DFT results

orthorhombic C$_8$H$_5$ClIN$_3$ (Pna2$_1$, #33) by r2SCAN+rVV10 -> ΔE$_f$ 0.10 eV per atom
La4SeS3 (Pm-3m) by r2SCAN+rVV10 -> ΔE$_f$ -2.40 eV per atom